Simulation summary

magnesium tungsten oxide MgWO4 (space group P-1, triclinic), (110) slab / r2SCAN / surface energy γ 0.43 J/m2
hafnium zirconium carbide HfZrC (space group R3m, rhombohedral), (10-17) slab / r2SCAN / surface energy γ 1.99 J/m2
(131) PtRuP8F24 surface (space group Amm2, orthorhombic) / r2SCAN+rVV10 (remark: perhaps lowered by a distortion) / surface energy γ 0.10 J/m2
CaCeHfPN5 (space group Fmmm), (111) surface / r2SCAN / surface energy γ 1.46 J/m2
manganese cobalt silicide Mn3CoSi4 (space group R3, rhombohedral), (0001) slab / r2SCAN / surface energy γ 1.98 J/m2
lithium indium nitride Li3In17N18 (space group Pm, monoclinic), (100) slab / r2SCAN / surface energy γ 1.31 J/m2
calcium lead sulfide CaPb2S3 (space group Immm, orthorhombic), (011) slab / r2SCAN+rVV10 / surface energy γ 0.56 J/m2
(100) ordered Na0.5Li1.5CdIn2S5 surface (space group P21, monoclinic) / r2SCAN+rVV10 / surface energy γ 0.53 J/m2
CaSc7V7O28(SO4) (space group Fmm2, orthorhombic), (110) slab / r2SCAN / surface energy γ 0.79 J/m2
(110) Ba2TiGeO6 surface (space group Fm-3m, cubic) / r2SCAN / surface energy γ 1.03 J/m2
cesium zirconium telluride CsZrTe2 (space group R-3m, rhombohedral), (10-14) slab / r2SCAN+rVV10 / surface energy γ 0.37 J/m2
Li3Ni2ZnAs3 (space group Amm2), (102) surface, no spin / r2SCAN+rVV10 / surface energy γ 0.91 J/m2